Within vdW-DF-cx, CsCl-type CoAl (under +2.4% shear between [110] and [001]) is found to have a lowest Γ-point phonon frequency excluding acoustic modes (imaginary reported as negative) of 321.7 cm-1.